| compound | space group | case | functional | remark | result |
|---|---|---|---|---|---|
| hydrogen-terminated diamond (111) surface with one H on each surface C | - | band of the C-H stretch of CH bonded to three C (16 modes per cell), in-plane cell area of 0.9 nm² | r²SCAN+rVV10 | - | harmonic band position averaged over modes with intensities as weights 2949 1/cm; Morse-corrected vibrational frequency 2813 1/cm; harmonic frequency ω of the deuterated analog (D for H) 2168 1/cm |
| bare C54-TiSi2(001) | - | N atom (bonded to 2 C and Ti; one of 2 alike) of intact adsorbed Ti(NMe2)4, coverage 0.64 per nm² | r²SCAN+rVV10 | the thin slab distorts; the surface is metastable, as it has a lower form; partly dissociated, with a bond stretched by over 18% | d<sub>min</sub>(N–C) 1.44 Å; largest bond length d(N–C) 1.45 Å; bond distance R(N–Ti) 1.96 Å; vertical distance above the highest heavy atom of the adsorbate-free surface 3.4 Å |
| H transfer to the surface (SiH<sub>3</sub>N(CH<sub>3</sub>)<sub>2</sub>* → SiH<sub>2</sub>N(CH<sub>3</sub>)<sub>2</sub>* + H*) on the Si-terminated Mo<sub>3</sub>Si(110) slab with a preadsorbed O layer of 16.3 atoms nm⁻² | - | in-plane cell area 1.35 nm² | r²SCAN+rVV10//rev-vdW-DF2 | the same calculation in rev-vdW-DF2 missed its lab check on clean surfaces' barriers; the surface itself rearranges; counts from the reactant's rearranged layer; the top may be too high, as its layer is in a higher form than the reactant's; the search may have missed a lower arrangement of the layer; may include a further rebuilding of the surface; it binds differently on the clean surface | ΔE<sub>TS</sub> relative to the clean surface (gas-phase reference for both) 1.26 eV |
| 3C-SiC | F-43m | C on Si's site next to P on Si's site, 3C polytype, charge +1, Cs symmetry, local vibrational mode: the 4th highest of 6, mostly of atoms other than the defect's C and P, in a phonon gap | DFT (r2SCAN) | its lab check passed, but had no case like this | wave number within the harmonic approximation 705 1/cm; harmonic wavenumber for ¹²C → ¹³C isotopic substitution at a site 1.84 Å from the P atom of the defect 692 1/cm |
| amorphous In-Ga-Zn oxide (In:Ga:Zn = 1:3:6) | - | O atom (bonded to 2 Ga and 1 Zn; 3.66 Å from the defect) at an O vacancy with one H 2.3 Å away (charge -1; as H on metal; the missing O was bonded to 1 Ga and 3 Zn; the metals nearest to the vacant site are Ga at 1.5 Å, Zn at 1.7 Å, Zn at 1.7 Å, Zn at 2.6 Å and In at 3.4 Å) | HSE06 on r²SCAN geometries | such values missed their lab check; a learned potential made the glass; metals trap two of the electrons, and in HSE06 such forms are almost never as stable as charge +1 | C_Q(¹⁷O) 4.71 MHz |
| germanium | Fd-3m, #227 | ordered alloy with C substituting for 1 of 16 Ge atoms, F-43m Ge<sub>15</sub>C cell, zero net charge, [111] tensile loading, transverse and shear stresses relaxed | DFT-PBEsol | - | true tensile stress at 1% strain 1.18 GPa; true tensile stress at 2.5% strain 3.06 GPa; true tensile stress at 5% strain 6.08 GPa; true tensile stress at 7.5% strain 8.64 GPa; true tensile stress at 10% strain 10.4 GPa; true tensile stress at 11.2% strain 10.6 GPa |
| BN | F-43m | interstitial Fe, charge -1, 1 unpaired electron, no free-carrier scattering, 1e20 defects/cm³ | HSE06 (partly with r²SCAN force constants) + T-matrix and Boltzmann transport | the same calculation in r2SCAN missed its lab check on dopants that give free carriers; the defect's scattering is probably a little low; leaves out scattering by the defect's spin or reorientation; may not be converged in the phonon mesh; from a small supercell, whose images affect the defect strongly | lattice thermal conductivity (T = 300 K, boundary mean free path Λ<sub>b</sub> = 20 nm) 48.2 W/mK; lattice thermal conductivity (T = 300 K, boundary mean free path Λ<sub>b</sub> = 100 nm) 96.4 W/mK; lattice thermal conductivity (T = 300 K, boundary mean free path Λ<sub>b</sub> = 1000 nm) 146 W/mK |
| N-terminated rock-salt TaN(111) / C54 TiSi2(001) junction | - | stack given bottom-up, 7 surface cells matched to 3, strains of up to 0.3%, close-packed rows twisted 18° from one crystal to the next, shortest axis a, longest axis c | r²SCAN + Landauer transport | this method missed its lab check on sharp joins of pure metals; an idealized interface; a layer is distorted or partly rebuilt | specific resistance 2.46 fΩ m²; ⟨R⟩ from the top TiSi<sub>2</sub> side 49.7 %; area-normalised Landauer conductance, G/A 0.2719 ×10¹⁵ S/m² |
| extra iridium atom in porous organosilicate glass (SiCOH) with a 2:3 methyl-to-Si ratio | - | averaged over cells with only the lowest-energy site of each counted | DFT (r2SCAN) | not checked against measurements; the glass is a bond-switching model | (+/0) defect level above the top of the valence band 2.86 eV; (0/-) defect level above the top of the valence band 4.09 eV |
| 2HF-mediated cleavage of the Si–N bond in the SiO_xN_y cluster Si(OSiH<sub>3</sub>)(NH<sub>2</sub>)<sub>2</sub>–NHSiH<sub>3</sub> in aqueous solution | - | with 3 extra water molecules treated explicitly, 1 mol L⁻¹ preassembled etchant, via an associative pathway | PBE0-D3(BJ)/SMD//B3LYP-D4 | this method missed its lab check | relative Gibbs energy of the pre-reactive complex (25 °C, separated reactants as zero) -7.9 kJ mol⁻¹; free energy of the Si–F bond-forming transition state TS1 relative to the isolated reactants at 25 °C 9.5 kJ mol⁻¹; Gibbs energy change from the separated reactants to the first intermediate (adduct) at 25 °C -40.7 kJ mol⁻¹; Gibbs free energy change from the isolated reactants to the second transition state (involving 2 H transfers) at 25 °C -40.9 kJ mol⁻¹; Gibbs energy ΔG of the 2nd intermediate (addition complex) relative to the infinitely separated reactants at 25 °C -59.3 kJ mol⁻¹; Gibbs energy ΔG of transition state 3 (silicon–oxygen bond formation) at 25 °C with respect to the reactants at infinite separation -34.0 kJ mol⁻¹ |
| wurtzite AlN | P63mc | Ga on Al's site next to Li on Al's site, charge +1, spin 3/2, about Cs symmetry | DD-PBE0 on HSE06 geometries | - | spin population summed over all Al atoms 0.00 electrons; spin population summed over all Ga atoms 0.00 electrons; spin population summed over all Li atoms 0.12 electrons; spin population summed over all N atoms 2.88 electrons |
| amorphous Ga-Zn oxide (Ga:Zn = 1:5) | - | Zn atom (bonded to 4 O at 1.96 to 2.02 Å), defect-free, quenched sample 6 | DFT (r2SCAN) | such values missed their lab check; a learned potential made the glass | ⁶⁷Zn NQCC (C_Q) -13.2 MHz; quadrupolar asymmetry parameter η<sub>Q</sub> 0.84 |
| SiO<sub>2</sub>/4H-SiC structure with polar interfaces | - | C atom (bonded to 3 Si at 1.79 to 1.80 Å; 2.4 Å from the defect's centre; 1.0 Å into the 4H-SiC from the interface at the Si face (0001) of 4H-SiC) at a Si vacancy with added 2 H (charge -1; spin moment 1 μB; 3.4 Å into the 4H-SiC from the interface at the Si face (0001) of 4H-SiC) in a stack | PBEsol ΔSCF on HSE06 geometries | atoms' shifts narrowly missed their lab check; one small model of the interface; the mean of any spin-split line | C 1s binding energy shift with respect to the same atom without the defect -1.98 eV |
| tetragonal P42/nmc HfO<sub>2</sub> co-doped with Sc on 6.25% of cation sites and H on 3.12% of anion sites | - | stress-free, Hf<sub>30</sub>Sc<sub>2</sub>O<sub>62</sub>H<sub>2</sub> SQS supercell, one configuration | DFT-PBEsol | not checked against measurements; the cell is held, and may deform if free | mean high-frequency relative permittivity 5.19 |
| amorphous indium gallium zinc oxide with an atomic ratio of In:Ga:Zn = 2:3:1 | - | Ga atom (bonded to 4 O; 3.43 Å from the defect) at an O vacancy holding one H (charge +1; as H on metal; the missing O was bonded to 2 In and 2 Ga; nearest metals Ga at 1.9 Å, Ga at 2.4 Å, In at 2.4 Å, In at 2.8 Å and In at 3.4 Å) | DFT (r2SCAN) | not checked against measurements; a learned potential made the glass; without the cell's charged background, about 0.2 eV higher per unit of positive charge; with the core hole its sign may differ | Ga 1s binding energy shift without final-state effects, relative to the Ga average in the defect-free film 0.25 eV; Ga 1s BE shift (initial state only, same atom, defective minus pristine) 0.00 eV |
| NH<sub>3</sub>* → NH<sub>2</sub>* + H* on Rh(111) precovered with 3.0 PF<sub>3</sub>/nm² | - | in-plane cell area 1.01 nm² | r²SCAN+rVV10//rev-vdW-DF2 | not checked against measurements; the slab's lower magnetic state isn't used | energy of reaction with all species adsorbed separately 0.13 eV |
| aqueous cleavage of the Si-C bond of SiF<sub>3</sub>-CH<sub>2</sub>F (a cluster model of a low-k film, as made or after a plasma) by water | - | alternative associative route rather than the lowest found, in neat water with 3 additional explicit waters | DLPNO-CCSD(T)/CBS//B3LYP-D4 plus ωB97M-V/SMD solvation | this method missed its lab check; rough, as a constrained structure stands in for a saddle | Gibbs free energy barrier at 25 °C (largest rise from the reactants or any preceding minimum) 148.8 kJ mol⁻¹ |
| adsorbate-free GaN(10-10) | - | ordered monolayer of the thiol C10H5F17S (R-SH → RS* + H*, R = 1H,1H,2H,2H-perfluorodecyl, H* on a surface anion), packing density 2.03 molecules/nm², 1 per supercell | rev-vdW-DF2 | - | tail gauche bond count 0 per cell; average number of bonds to the surface 1 per molecule; distance from the adsorbed molecule's S to the surface Ga it is bonded to 2.25 Å |
| gaseous SiMe(OMe) | - | name: methoxo(methyl)silicon | G0W0@ωB97X-D3(BJ)//ωB97X-D3(BJ) | - | E<sub>B</sub> of occupied level 1 (numbered from the HOMO, degenerate levels grouped) 8.5 eV; E<sub>B</sub> of occupied level 2 (numbered from the HOMO, degenerate levels grouped) 11.5 eV; E<sub>B</sub> of occupied level 3 (numbered from the HOMO, degenerate levels grouped) 12.1 eV; E<sub>B</sub> of occupied level 4 (numbered from the HOMO, degenerate levels grouped) 13.2 eV; E<sub>B</sub> of occupied level 5 (numbered from the HOMO, degenerate levels grouped) 14.2 eV; E<sub>B</sub> of occupied level 6 (numbered from the HOMO, degenerate levels grouped) 15.7 eV |
| tantalum mononitride | P-6m2, #187 | Sn replacing Ta (Sn<sub>Ta</sub>) | PBEsol on r²SCAN geometries | not checked against measurements | heat of solution of tin (references: bulk Sn and bulk Ta) 5.12 eV |
| IrAl | Pm-3m | free-standing 2 nm diameter [111] nanowire, 122 atoms per repeat, as Al61Ir61 | DFT (r2SCAN) | this method missed its lab check on elements' work functions | Φ 4.99 eV |
| ZnInGaO4 | R3m | Sr on Ga's site, ordered model, charge -1, no free-carrier scattering, 1e20 defects/cm³ | PBEsol (partly with r²SCAN force constants) + T-matrix and Boltzmann transport | the same calculation in r2SCAN missed its lab check on dopants that give free carriers; the defect's scattering is probably a little low; the real, disordered material conducts heat much less well | lattice thermal conductivity perpendicular to the c axis at 300 K 19.2 W/mK; κ<sub>ph</sub>(300 K) along c 13.7 W/mK |
| H<sub>2</sub>O<sub>2</sub>* dissociation to 2 OH* on Mo(110) pre-covered with 8.9 Cl atoms/nm² | - | in-plane cell area 1.12 nm² | r²SCAN+rVV10//rev-vdW-DF2 | the same calculation in rev-vdW-DF2 missed its lab check on clean surfaces' barriers; the barrier may be too high, as the path starts above the reactants' lowest state; the layer rearranges into a higher form than its reference, and a lower one may exist; the saddle is mainly another motion than the bond's breaking | transition-state energy referenced to the vapour-phase reactant 0.63 eV |
| ordered Hf<sub>0.5</sub>Zr<sub>0.5</sub>O<sub>2</sub> | Pc, #7 | N-Y pair (N<sub>O</sub>–Y<sub>Zr</sub>), polar orthorhombic phase, Hf and Zr in alternate (001) planes, charge +1, spin 1/2, on the O site with 2 Hf and 1 Zr at a mean 2.11 Å, about C1 symmetry, nucleus: N with 1 O at 1.36 Å, 2 Hf at 2.16 to 2.23 Å and 1 Y at 2.62 Å, part of the defect and with the most spin | PBEsol on HSE06 geometries | - | ¹⁴N isotropic hyperfine coupling constant 12.8 MHz; ¹⁴N dipolar HFCC A<sub>dip</sub> (A∥ = A<sub>iso</sub> + 2A_dip) 30.3 MHz; C<sub>Q</sub>(¹⁴N) -6.33 MHz; Voronoi spin population of the atom 0.597 electrons |
| OH/Si(111) at 1 ML coverage (one OH atop each surface Si) | - | band of the Mo-Cl stretch of Cl bonded to Mo (mixed with the torsion of OH bonded to Si; skeletal bend at Mo bonded to Cl and three O; one mode per cell) at the reacting site after the step O-H* + MoO2Cl2 → O-MoO2Cl* + HCl, in-plane cell area of 1.2 nm² | r²SCAN+rVV10 | an idealized termination; the product may have lower forms | ⟨d⟩ of the stretching bonds 2.252 Å; longitudinal interatomic force constant (Cartesian IFC) of the bond 16.9 eV/Å²; proportion of the band due to the named motion 44 % |
| gas-phase ion-pair formation e⁻ + BMe3(PMe3) → BMe2(PMe3)⁺ + CH3⁻ + e⁻ | - | - | PBE0-D3(BJ)//ωB97X-D3(BJ) | not checked against measurements | thermochemical onset at 0 K 8.38 eV |
| alpha-gallia | R-3c, #167 | B replacing Ga (B<sub>Ga</sub>), +4 charge state, B relaxed off-center, excluding scattering by free carriers, orientationally averaged | PBEsol (partly with r²SCAN force constants) + T-matrix and Boltzmann transport | the same calculation in r2SCAN missed its lab check on dopants that give free carriers; the defect's scattering is probably a little low; rough, as an atom is too loosely held to be harmonic | lattice thermal conductivity (LTC) with 1 × 10^17 defects/cm^3 at T = 300 K 15.2 W/mK; lattice thermal conductivity (LTC) with 1 × 10^18 defects/cm^3 at T = 300 K 15.1 W/mK; k<sub>L</sub> (300 K, defect conc. 1e19 cm⁻³) 13.7 W/mK; phonon thermal conductivity at 300 K and a defect density of 1 × 10²⁰ cm⁻³ 8.99 W/mK; κ<sub>L</sub> at 300 K with 1 × 10²¹ defects/cm³ 3.73 W/mK |
| aqueous cleavage of the Si-O bond of Si(CH<sub>2</sub>CH<sub>2</sub>CF<sub>3</sub>)(OH)<sub>2</sub>-OSiH<sub>3</sub> (a cluster model of a low-k film or a silane's monolayer) by H<sub>3</sub>PO<sub>4</sub> | - | 3 additional explicit water molecules, 1 M etchant, associative mechanism | ωB97M-V/SMD//B3LYP-D4 | this method missed its lab check; the change with temperature is unreliable; a lower path may exist | Gibbs free energy barrier at 80 °C (largest rise from the reactants or any preceding minimum) 90.4 kJ mol⁻¹; log10 of the Eyring rate constant per bond (s⁻¹) at 80 °C and 1 M etchant -0.5; Gibbs free energy barrier at 160 °C (largest rise from the reactants or any preceding minimum) 108.4 kJ mol⁻¹; log10 of the Eyring rate constant per bond (s⁻¹) at 160 °C and 1 M etchant -0.1 |
| amorphous indium gallium zinc oxide with an atomic ratio of In:Ga:Zn = 1:1:4 | - | O atom (bonded to 1 In, 1 Ga and 1 Zn; to 1 In, 2 Ga and 1 Zn without the defect; 2.79 Å from the defect) at interstitial H (charge -1; as a hydroxyl; nearest metals Ga at 2.4 Å, Ga at 2.6 Å, Ga at 2.6 Å, Zn at 2.7 Å and Zn at 2.8 Å) | HSE06 on r²SCAN geometries | such values missed their lab check; a learned potential made the glass; it may ionize in a larger cell; metals trap two of the electrons, and in HSE06 such forms are almost never as stable as charge +1; includes a lasting rearrangement of the glass; the sign means little, as η is near 1 | C_Q(¹⁷O) 4.15 MHz |
| SiH<sub>2</sub>(CH<sub>3</sub>)<sub>2</sub> adsorbed on the W(110) surface | - | - | RPBE//rev-vdW-DF2 | the same calculation in rev-vdW-DF2 missed its lab check on binding energies | harmonic Gibbs free energy of adsorption at 10 Pa and 200 °C -0.16 eV; harmonic Gibbs free energy of adsorption at 10 Pa and 300 °C 0.10 eV; harmonic Gibbs free energy of adsorption at 10 Pa and 400 °C 0.36 eV |
| dimerized Si<sub>0.5</sub>Ge<sub>0.5</sub>(100) (2×1) precovered with one H per dimer atom and loaded with an additional 4.9 HF per nm² | - | recoil ejection of H from the surface, outward normal impulse on the hydrogen atom, bound to 1 surface germanium atom and recessed 0.91 Å from the highest atom, recoil energy 3.967 eV, one trajectory in a 1.22 nm² cell at 0 K | r²SCAN molecular dynamics | - | F<sub>restoring</sub> on H at t = 2 fs 2.11 eV/Å; F<sub>restoring</sub> on H at t = 4.31 fs 2.54 eV/Å; F<sub>restoring</sub> on H at t = 7.27 fs 1.49 eV/Å; F<sub>restoring</sub> on H at t = 11.77 fs 0.66 eV/Å; F<sub>restoring</sub> on H at t = 17.25 fs 0.26 eV/Å |
| surface reaction Al(N(CH<sub>3</sub>)<sub>2</sub>)Cl<sub>2</sub>(ads) → Al(N(CH<sub>3</sub>)<sub>2</sub>)Cl(ads) + Cl(ads) on aluminum-terminated Ni<sub>2</sub>Al<sub>3</sub>(10-11) | - | - | harmonic transition-state theory on RPBE//rev-vdW-DF2 | - | log₁₀ of the forward rate constant k<sub>f</sub> (s⁻¹) at 200 °C 9.8; log₁₀ of the forward rate constant k<sub>f</sub> (s⁻¹) at 300 °C 10.3; log₁₀ of the forward rate constant k<sub>f</sub> (s⁻¹) at 400 °C 10.8; log10 of the reverse rate constant in s⁻¹ at 300 °C, per site at unit coverages 9.3; base-10 logarithm of the reactive sticking coefficient at 300 °C 0.0 |